{"formula": "hexagonal MnNbC2 (manganese niobium carbide)", "sg": "#194", "case": "(10-10) surface, d_slab = 7.3 Å", "xc": "DFT-PBE", "remark": "doubtful", "workfunction [eV]": 4.58}
{"formula": "rhombohedral LuScNi2Sb2 (lutetium scandium nickel antimonide)", "sg": "#160", "case": "neutral Lu monovacancy (V(Lu)), supercell of 24 atoms", "xc": "DFT (r2SCAN)", "mean radial displacement of the defect's first coordination shell (positive outward) [angstrom]": -0.018, "largest displacement of a host atom [angstrom]": 0.065}
{"formula": "rhombohedral GeBi2Te4", "sg": "#166", "case": "ultrathin sheet, 2-layer stack", "xc": "rVV10", "E_vac − E_VBM [eV]": 5.06}
{"formula": "α-GeTe", "sg": "R3m", "case": "(11-20) surface, 12.7 Å film", "xc": "DFT (LDA)", "γ_surf [J m-2]": 0.44}
{"formula": "rhombohedral Cd2Zn3S3Te2", "sg": "#160", "xc": "DFT-PBE", "lowest Γ-point phonon frequency excluding acoustic modes (imaginary reported as negative) [cm^-1]": 25.28}
{"formula": "monoclinic AsPTe3", "sg": "#12", "case": "ultrathin sheet, 3-layer stack", "xc": "optB86b-vdW", "electron affinity [eV]": 4.30}
{"formula": "columbite-type stannic oxide", "case": "(100) surface, d_slab = 9.6 Å", "xc": "HSE06@PBE", "E_vac − E_VBM [eV]": 9.31, "measured": "SnO2 (P42/mnm): ionisation energy 7.9 eV"}
{"formula": "orthorhombic PtNiSi2 (platinum nickel silicide)", "sg": "#31", "case": "(100) surface, d_slab = 5.2 Å", "xc": "DFT-PBEsol", "average nearest-neighbor distance ⟨dNN⟩ [angstrom]": 2.288, "film thickness (nucleus to nucleus) [angstrom]": 3.389, "shortest nearest-neighbor distance [angstrom]": 2.230}
{"formula": "orthorhombic silver difluoride", "case": "ultrathin sheet, 2-layer stack", "xc": "PBE+D3(BJ)", "workfunction [eV]": 6.94}
{"formula": "ZrSb (zirconium antimonide)", "case": "(001) slab, ~8 Å thick, outermost Sb replaced by Pb", "xc": "DFT (r2SCAN)", "workfunction [eV]": 3.86}
{"formula": "Ge3Si", "sg": "P-6m2", "xc": "DFT-PBEsol", "calculated largest energy gap near the Fermi level [eV]": 0.205, "calculated highest occupied to lowest unoccupied eigenvalue gap [eV]": 0.205}
{"formula": "tetragonal Mn4Ru2SiGe", "sg": "#115", "xc": "DFT-PBEsol", "remark": "doubtful", "density [g/cm3]": 9.012, "average nearest-neighbor distance ⟨dNN⟩ [angstrom]": 2.492, "mean nearest-neighbour (NN) distance of silicon for a coordination number of 8 [angstrom]": 2.486, "mean nearest-neighbour (NN) distance of germanium for a coordination number of 8 [angstrom]": 2.516}
{"formula": "GaAl2N3 (gallium aluminum nitride)", "case": "(010) slab, ~14 Å slab cut parallel to the {110} planes of the cubic parent structure", "xc": "DFT-PBEsol", "calculated electronic band gap [eV]": 2.28}
{"formula": "orthorhombic ordered AlP0.25Sb0.75", "sg": "#38", "xc": "DFT-PBEsol", "GH [GPa]": 31.59, "Young's modulus (Voigt–Reuss–Hill average) [GPa]": 80.45, "νH": 0.273, "empirical Vickers hardness estimate [GPa]": 4.770, "polycrystalline longitudinal sound velocity [km s⁻¹]": 5.103, "speed of sound (shear waves, polycrystal) [km s⁻¹]": 2.850}
{"formula": "Sc2GaN3", "sg": "P-3m1", "xc": "DFT-PBEsol", "formation energy [eV atom⁻¹]": -1.43}
{"formula": "Hf2Ta2S4TeSe3", "case": "ultrathin sheet", "xc": "DFT-PBE", "remark": "doubtful", "electronic DOS in a window of about ±0.4 eV centered on the Fermi energy [states/eV per atom]": 0.381}
{"formula": "α-germanium monoselenide", "sg": "#62", "case": "ultrathin sheet, 1-layer", "xc": "PET-MAD-S 1.6 (machine-learned potential)", "remark": "doubtful: it includes the strain energy of another functional's geometry", "formation energy [eV atom⁻¹]": -0.11}
{"formula": "NiAu", "sg": "R-3m", "case": "neutral Ni-on-Au antisite, 32-atom cell", "xc": "DFT-PBE", "mean radial displacement of the defect's first coordination shell (positive outward) [angstrom]": -0.080, "largest displacement of a host atom [angstrom]": 0.127}
{"formula": "orthorhombic YSc2InN4 (yttrium scandium indium nitride)", "sg": "#47", "case": "S at the N position (S(N)) (next to 2 In, 2 Sc and 2 Y), 1 out of 16", "xc": "DFT-PBEsol", "calculated largest energy gap near the Fermi level [eV]": 0.742, "calculated highest occupied to lowest unoccupied eigenvalue gap [eV]": 0.000}
{"formula": "hcp lutecium", "case": "(11-20) surface, d_slab = 10.5 Å", "xc": "DFT-PBEsol", "remark": "doubtful: it includes the strain energy of another functional's geometry", "γ_surf [J m-2]": 1.26}
{"formula": "Ti6InAlC2", "sg": "P4/mmm", "case": "Zn substituting for Al, 1 in 4", "xc": "DFT-PBEsol", "substitution energy E_sub [eV]": 0.46}
{"formula": "monoclinic TiSiN2O", "sg": "#9", "case": "(010) surface, d_slab = 11.6 Å", "xc": "hybrid DFT (HSE06)", "calculated electronic band gap [eV]": 3.06}
{"formula": "tetragonal AlBN2", "sg": "#115", "case": "neutral Al monovacancy (V(Al)), supercell of 64 atoms", "xc": "PBEsol+D3", "total spin magnetic moment of the cell [μB]": 1, "maximum spin magnetic moment on a single atom [μB]": 0.088}
{"formula": "Mn2AlB2 MAB phase", "sg": "Cmmm", "case": "(100) surface, 10.1 Å film", "xc": "DFT-PBE", "electronic DOS in a window of about ±0.2 eV centered on the Fermi energy [states/eV per atom]": 0.507, "DOS spin polarization near EF [%]": 17.55, "maximum spin magnetic moment on a single atom [μB]": 2.584}